Simulation summary

| crystal | space group | method | result |
|---|---|---|---|
| AgTi2(PO4)3 | R-3c, #167 | r²SCAN | in-plane electron effective mass m*ab 16 m₀; c-axis electron effective mass 13 m₀ |
| Ca3Dy2UN6 | C2/m, #12 | r²SCAN | conduction-band effective mass normal to the (001) plane 3.1 m₀; electron effective mass along the b axis 3.5 m₀; effective mass of electrons along the crystallographic a axis 6.7 m₀ |
| V3O5F3 | Cc, #9 | r²SCAN+U | electron mass 7° off the c-axis 1.7 m₀; electron effective mass along the b axis 4.8 m₀; electron effective mass at 7° from the normal to the bc plane 6.5 m₀ |
| NaCeSn2Br8 | P2/m, #10 | r²SCAN+U | effective mass of electrons in the [101] direction 17 m₀; electron effective mass along an axis tilted 4 degrees from [10−1] 44 m₀ |
| AgFe2F8 | C2/m, #12 | r²SCAN+U | effective mass of electrons along the crystallographic a axis 2.7 m₀; electron effective mass along the b axis 5.8 m₀ |
| CaMg6ZnO8 | P4/mmm, #123 | r²SCAN | in-plane electron effective mass m*ab 0.37 m₀; c-axis electron effective mass 0.34 m₀ |
| Zn2MnCl6 | C2/c | r²SCAN+U+rVV10 | electron effective mass at 9° from the normal to the bc plane 0.42 m₀; electron effective mass along the b axis 0.53 m₀; electron mass 9° off the c-axis 0.60 m₀ |
| CeNF | R-3m | r²SCAN | in-plane electron effective mass m*ab 19 m₀; c-axis electron effective mass 33 m₀ |
| Tl3RuCl7 | Cm, #8 | r²SCAN+rVV10 | electron effective mass along the b axis 5.8 m₀; effective mass of electrons along the crystallographic a axis 7.3 m₀ |
| La3AgSiTe7 | P63, #173 | r²SCAN+rVV10 | in-plane electron effective mass m*ab 0.71 m₀; c-axis electron effective mass 0.45 m₀ |
| KAgO | I4/mmm, #139 | r²SCAN | in-plane electron effective mass m*ab 0.49 m₀; c-axis electron effective mass 5.2 m₀ |
| K2Co3V2O8(OH)2 | C2/m, #12 | r²SCAN+U | c-axis electron effective mass 8.8 m₀; me* (⊥ bc) 31 m₀; electron effective mass along the b axis 34 m₀ |
| BaLu2F8 | C2/m, #12 | r²SCAN | me* at 28° from the ab-plane normal 0.64 m₀; effective mass of electrons in the [10−1] direction 0.68 m₀; electron effective mass along the b axis 0.72 m₀ |
| Rb2As2Se3S | P1, #1 | r²SCAN+rVV10 | electron effective mass along a direction 12° from [100] 0.38 m₀; electron effective mass along an axis tilted 14 degrees from [01−1] 2.8 m₀; conduction-band effective mass 23° off the ac-plane normal 4.9 m₀ |
| SeF | P1, #1 | r²SCAN+rVV10 | electron effective mass at 6° from the normal to the bc plane 0.72 m₀; electron effective mass along an axis tilted 13 degrees from [011] 1.5 m₀; electron effective mass along an axis tilted 21 degrees from [01−1] 4.2 m₀ |
| V4O7F5 | P1, #1 | r²SCAN+U | electron effective mass along an axis tilted 22 degrees from [01−1] 1.7 m₀; electron effective mass at 17° from the normal to the bc plane 6.7 m₀; electron effective mass along an axis tilted 18 degrees from [011] 38 m₀ |
| Ca4BiAsI2 | P2/m, #10 | r²SCAN+rVV10 | electron effective mass along an axis tilted 10 degrees from [10−1] 0.43 m₀; electron effective mass along the b axis 0.49 m₀; electron effective mass along an axis tilted 10 degrees from [101] 0.52 m₀ |
| K3IrO3 | P63/mmc, #194 | r²SCAN | in-plane electron effective mass m*ab 17 m₀; c-axis electron effective mass 3.3 m₀ |
| YScGe2O7 | C2, #5 | r²SCAN | electron mass 20° off the c-axis 0.43 m₀; electron effective mass at 20° from the normal to the bc plane 0.54 m₀; electron effective mass along the b axis 0.55 m₀ |
| Na(O2)2 | P4/mbm, #127 | r²SCAN | in-plane electron effective mass m*ab 6.4 m₀ |
| Ag2ZnSeBr2 | Cmc21, #36 | r²SCAN+rVV10 | c-axis electron effective mass 0.18 m₀; electron effective mass along the b axis 0.22 m₀; effective mass of electrons along the crystallographic a axis 0.26 m₀ |
| Tutton salt K2Mg(SeO4)2·6H2O | - | r²SCAN | effective mass of electrons along the crystallographic a axis 0.61 m₀; conduction-band effective mass normal to the (001) plane 0.66 m₀; electron effective mass along the b axis 0.67 m₀ |
| ZnCr2O(PO4)2 | Pnma | r²SCAN+U | electron effective mass along the b axis 6.6 m₀; effective mass of electrons along the crystallographic a axis 15 m₀; c-axis electron effective mass 37 m₀ |
| Rb2TlHoF6 | I4/m | r²SCAN | in-plane electron effective mass m*ab 1.8 m₀; c-axis electron effective mass 0.89 m₀ |
| CeMgPa2O8 | I-4m2, #119 | r²SCAN | in-plane electron effective mass m*ab 15 m₀; c-axis electron effective mass 35 m₀ |
| PbMn2SnO6 | R3, #146 | r²SCAN+U | in-plane electron effective mass m*ab 1.2 m₀; c-axis electron effective mass 1.4 m₀ |
| RbFe(SO4)2 | P-3, #147 | r²SCAN+U | in-plane electron effective mass m*ab 7.2 m₀ |
| TmBi2O4Br | P4/mmm, #123 | r²SCAN | in-plane electron effective mass m*ab 0.22 m₀; c-axis electron effective mass 0.45 m₀ |
| KLi3Fe(C2O4)3 | C2/c | r²SCAN+U | electron mass 4° off the c-axis 5.2 m₀; electron effective mass at 4° from the normal to the bc plane 13 m₀; electron effective mass along the b axis 15 m₀ |
| Ca6Si3O11(OH)2 | P-1, #2 | r²SCAN | electron mass 10° off the c-axis 0.53 m₀; electron effective mass me* (16° off the b-axis) 0.55 m₀; electron effective mass at 18° from the normal to the bc plane 0.57 m₀ |
| TlNdP2S7 | P21/c, #14 | r²SCAN+rVV10 | electron effective mass along an axis tilted 6 degrees from [101] 1.4 m₀; electron effective mass along the b axis 3.3 m₀; electron effective mass along an axis tilted 9 degrees from [10−1] 4.8 m₀ |
| SrZnO2 | R-3m | r²SCAN | in-plane electron effective mass m*ab 0.68 m₀; c-axis electron effective mass 0.44 m₀ |